formula  case  theory  remark  result
an O vacancy near the interface of orthorhombic HfO2(100) on amorphous SiO2  3.3 Å into the amorphous SiO2 from interface 2, at a site bonded to 2 Si, Fermi level at the VBM of orthorhombic HfO2, against O2 molecules  r2SCAN  one site in one model; not checked against measurements  formation energy (q = +2) 4.20 eV; formation energy (q = +1) 5.44 eV; formation energy (q = 0) 5.58 eV
interstitial hydrogen near the interface between amorphous Al2O3 and monolayer WSe2  0.4 Å into the monolayer WSe2 from interface 2, bonded to 1 O at charge +1, bonded to 2 Al at charge -1, Fermi level at the VBM of monolayer WSe2, against H2 molecules  HISS  one site in one model; its depth differs with its charge; not checked against measurements  formation energy (q = +1) -0.70 eV; formation energy (q = -1) 2.18 eV
an O vacancy near the interface of orthorhombic Hf0.5Zr0.5O2(100) on amorphous Al2O3  5.1 Å into the amorphous Al2O3 from interface 1, at a site bonded to 3 Al, Fermi level at the VBM of orthorhombic Hf0.5Zr0.5O2, against O2 molecules  HSE06  one site in one model; a nearby site is lower; a lower state of another sort isn't counted; a lower structure may be missing; not checked against measurements  formation energy (q = +2) -2.26 eV
Al(acac)Cl adsorbed on Al-terminated NiAl(100)  acac: acetylacetonate  r²SCAN+rVV10//rev-vdW-DF2  the same calculation in rev-vdW-DF2 missed its lab check  E_form (ref. Al(s), CH4(g), H2O(g), HCl(g), H2(g)) -0.34 eV
Ti(N(CH3)2)2(HCl)N adsorbed on N/Ti-terminated TiN(100)  -  RPBE//rev-vdW-DF2  the same calculation in rev-vdW-DF2 missed its lab check; some starts fell apart, so it may be short-lived  E_form (ref. Ti(s), CH4(g), NH3(g), HCl(g), H2(g)) 3.66 eV
near-interface O interstitial in Si2N2O/Si(001)  0.6 Å inside the Si at interface 2, bonds to 2 Si in the 0 charge state and to 2 Si in the -2 charge state, Fermi level at Si VBM, against molecular O2  HISS  one site in one model; the defect moves or rebonds away from this site; not checked against measurements  formation energy (q = 0) -4.15 eV; formation energy (q = -1) 0.53 eV
interstitial H near the interface of Al2O3 on As-terminated GaAs(001)  1.0 Å into the GaAs from interface 2, the lower As-terminated (001) face of GaAs against Al2O3, bonded to 1 As at charge +1, bonded to 1 As at charge -1, Fermi level at the VBM of GaAs, against H2 molecules  HISS  one site in one model; not checked against measurements  formation energy (q = +1) -0.97 eV; formation energy (q = 0) 0.34 eV; formation energy (q = -1) 1.16 eV
RhCl adsorbed on Al/Rh-terminated RhAl(110) precovered with 7.9 CH per nm²  1.01 nm² cell  rev-vdW-DF2  this method missed its lab check on clean surfaces; the surface itself rearranges; the search may have missed a lower arrangement of the layer  formation energy referenced to solid Rh and gas-phase HCl and H2 -1.19 eV; change in adsorption energy relative to the clean surface (positive = weaker binding) -1.04 eV